Computed values

We ran DFT-PBEsol on Ge2O7ScY (C2, No. 5) and found that its bulk modulus B is 131 GPa.
When PtAg (R-3m) (on the lattice of PtPd) is calculated with DFT-HSE06, the lowest zone-centre optic mode frequency (negative when imaginary) is 94.96 cm⁻¹.